DFT results

compound & system & method & d(Ir–C) at the transition state for the bond being cleaved [Å] & transition-state imaginary-mode wavenumber with immobile slab atoms, sign dropped [1/cm] & total net Bader charge of the adsorbed species in the TS geometry [e] & ZPE(TS) − ZPE(reactant state) [eV] \\
\hline
Ir(hfac)(CO)2* → Ir(hfac)(CO)* + CO* on Ir(111) + 5.0 O/nm² & 1.61 nm² cell, hfac: hexafluoroacetylacetonate & rev-vdW-DF2 & 2.93 & 47 & -0.13 & -0.01 \\